Simulation summary

We ran SOGGA on NbZr2 (space group P6/mmm) and found that its average volume per atom is 20 Å³/atom.